Formula, Symmetry, System, Functional, Remark, Result
CoNi2, No. 164, shear strain of +6.75% between the [1-100] and [0001] directions, PET-OMat-S (machine-learned potential), -, energy relative to the unstrained structure 11.53 meV/atom; shear stress 4.802 GPa
CoPtPdZn, No. 25, (100) in-plane biaxial strain of +1%, SevenNet-l3i5 (machine-learned potential), -, "energy relative to the unstrained structure 1.936 meV/atom; average in-plane normal stress (+ tensile, − compressive) 2.153 GPa"
ThTc2Si2, I4/mmm, +1.6% biaxial strain in the (001) plane, r2SCAN, doubtful, energy relative to the unstrained structure 5.279 meV/atom
alpha-magnesium sulfate, -, "-1.5% (001) biaxial strain, out-of-plane dimension fixed", PBEsol, -, "energy relative to the unstrained structure 4.362 meV/atom; average in-plane normal stress (+ tensile, − compressive) -3.674 GPa"
RbNaH2O2, No. 6, "+3% (001) biaxial strain, out-of-plane dimension fixed", r2SCAN, -, "energy relative to the unstrained structure 4.019 meV/atom; average in-plane normal stress (+ tensile, − compressive) 1.232 GPa"
SiGe, No. 25, "+2.4% (001) biaxial strain, out-of-plane dimension fixed", GFN1-xTB (tight binding), -, "energy relative to the unstrained structure 13.15 meV/atom; average in-plane normal stress (+ tensile, − compressive) 3.520 GPa"
GaAlP2, No. 8, "ε_[010] = -1.5%, uniaxial", SevenNet-0 (machine-learned potential), -, energy relative to the unstrained structure 1.180 meV/atom; stress along the uniaxial loading direction (positive for tension) -1.211 GPa
CuAlTi2O6, No. 146, (0001) in-plane biaxial strain of +2.4%, MACE-MPA-0 (machine-learned potential), -, "energy relative to the unstrained structure 14.79 meV/atom; average in-plane normal stress (+ tensile, − compressive) 9.460 GPa"
CdHgZnS3, P3m1, -3.6% biaxial strain in the (0001) plane, Stillinger-Weber (force field), -, "energy relative to the unstrained structure 26.59 meV/atom; average in-plane normal stress (+ tensile, − compressive) -4.986 GPa"
TiAl (titanium aluminide), No. 187, "-3% (0001) biaxial strain, out-of-plane dimension fixed", EAM (force field), -, "energy relative to the unstrained structure 19.36 meV/atom; average in-plane normal stress (+ tensile, − compressive) -6.883 GPa"
Na2Sb4O11, No. 167, "+2% (10-10) biaxial strain, out-of-plane dimension fixed", PET-OMat-S+D3(BJ) (machine-learned potential), -, "energy relative to the unstrained structure 9.256 meV/atom; average in-plane normal stress (+ tensile, − compressive) 5.846 GPa"
eta-Hf3N2, No. 166, (0001) in-plane biaxial strain of +1%, SevenNet-l3i5 (machine-learned potential), -, "energy relative to the unstrained structure 3.143 meV/atom; average in-plane normal stress (+ tensile, − compressive) 3.521 GPa"
YSeH, No. 187, (0001) in-plane biaxial strain of +1.5%, PET-OMat-S (machine-learned potential), -, "energy relative to the unstrained structure 4.911 meV/atom; average in-plane normal stress (+ tensile, − compressive) 3.023 GPa"
NiAs-type MoN, P63/mmc, +1.5% biaxial strain in the (0001) plane, PET-OMat-S (machine-learned potential), -, "energy relative to the unstrained structure 8.026 meV/atom; average in-plane normal stress (+ tensile, − compressive) 8.328 GPa"
ZrV2H4, No. 88, (110) in-plane biaxial strain of +1.2%, MACE-MPA-0 (machine-learned potential), -, "energy relative to the unstrained structure 2.036 meV/atom; average in-plane normal stress (+ tensile, − compressive) 3.171 GPa"
wurtzite ZnS, P63mc, "+2% biaxial strain in the (0001) plane, other dimensions held", Stillinger-Weber (force field), -, "energy relative to the unstrained structure 7.578 meV/atom; average in-plane normal stress (+ tensile, − compressive) 2.974 GPa"
GaAlN2, No. 8, (100) in-plane biaxial strain of +2%, PET-OMat-S (machine-learned potential), -, "energy relative to the unstrained structure 9.887 meV/atom; average in-plane normal stress (+ tensile, − compressive) 6.894 GPa"
NbHf3O8, P2/m, +1% uniaxial strain along [010], PBE, -, energy relative to the unstrained structure 1.234 meV/atom; stress along the uniaxial loading direction (positive for tension) 3.269 GPa
InS, -, "sheet, +1.5% biaxial strain in its plane", PBE, -, energy relative to the unstrained structure 3.052 meV/atom; mean normal membrane stress (tension positive) 1.053 N/m
Ca2HfMnBi4, No. 115, "+1.5% (001) biaxial strain, out-of-plane dimension fixed", SevenNet-0 (machine-learned potential), -, "energy relative to the unstrained structure 4.165 meV/atom; average in-plane normal stress (+ tensile, − compressive) 1.493 GPa"
MnP-type chromium phosphide, -, (100) in-plane biaxial strain of -3%, PET-OMat-S (machine-learned potential), -, "energy relative to the unstrained structure 22.97 meV/atom; average in-plane normal stress (+ tensile, − compressive) -10.53 GPa"
TaNb3P4, No. 5, (010) in-plane biaxial strain of -3%, PBEsol, -, "energy relative to the unstrained structure 36.40 meV/atom; average in-plane normal stress (+ tensile, − compressive) -12.73 GPa"
Al5As4Sb, No. 119, (001) in-plane biaxial strain of +1%, PBEsol, -, "energy relative to the unstrained structure 1.435 meV/atom; average in-plane normal stress (+ tensile, − compressive) 0.968 GPa"
CuMgSe2, No. 160, "ε_[0001] = +1%, uniaxial", PET-OMat-S (machine-learned potential), -, energy relative to the unstrained structure 0.376 meV/atom; stress along the uniaxial loading direction (positive for tension) 0.481 GPa